Calculated properties

At the PBEsol+DMFT level, orthorhombic cobalt platinum nickel silicide (Co₂PtNiSi₄) in Amm2 shows a computed band gap Eg of 0.0 eV.
According to DFT (r2SCAN), cubic TiPtPb intermetallic in F4̄3m has a Voigt–Reuss–Hill shear modulus of 47.08 GPa, a VRH Young's modulus of 126.6 GPa, a single-crystal elastic constant C11 of 189.1 GPa, a single-crystal elastic constant C12 of 108.9 GPa and a single-crystal elastic constant C44 of 52.39 GPa.
At the DFT (r2SCAN) level, hexagonal scandium cobalt carbide (ScCo₂C) in P6₂22 (external pressure of 5 GPa) shows a ΔV/V0 of -2.273 %.
According to SG4, tetragonal Na₂BaSiSe₄ in I4̄2m has a mean atomic volume of 27 A^3/atom.
According to rSCAN, scheelite-type potassium tetraoxotechnetate(VII) ((001) biaxial strain, ε∥ = +1.6%, ε⊥ = 0) has an effective mass of electrons of 2.73 m0.
At the PET-MAD-S 1.6 (machine-learned potential) level, monoclinic AgGa₂S₃Cl in Cm shows an E_f of -0.8 eV/atom.
At the DFT (r2SCAN) level, Hf5Cd4Al in P4/mmm (+1.5% biaxial strain in the (001) plane, other dimensions held) shows an average distance from each atom to its closest neighbor of 3.038 Å, a shortest Al nearest-neighbour distance of 2.947 Å and a longest center-to-vertex distance in the Al coordination polyhedron of 3.076 Å.
At the PET-OMAD-S (machine-learned potential) level, W3Mo5 in Imm2 shows an E_f of 0.0 eV/atom.
At the r2SCAN+SOC level, tetragonal YGaSiGe in P4/mmm shows an E_f of -0.4 eV/atom.
At the SCAN level, rhombohedral Al₂NP in R3m (external pressure of 8 GPa) shows a mean atomic volume of 14 A^3/atom.
According to WC, rhombohedral LuSiO in R3̄m (strained +3.38% in shear between [112̄0] and [11̄00]) has a computed band gap Eg of 0.5 eV.
At the N12 level, tetragonal USbS in I4/mmm shows a magnetization M of 0.9 Bohr magnetons per atom.
According to hybrid DFT (HSE06), tetragonal Au₄Ag intermetallic in I4/m has a computed band gap Eg of 0.0 eV.
At the hybrid DFT (HSE06) level, LaSiO in R-3m shows an E_f of -2.2 eV/atom.
At the hybrid DFT (HSE06) level, trigonal RbNaGeF₆ in P312 shows a computed band gap Eg of 8.4 eV.
According to PET-OMat-S+D3(BJ) (machine-learned potential), monoclinic GeCl₂Br₂ in C2/c (external pressure of 6 GPa) has a mean atomic volume of 23 A^3/atom.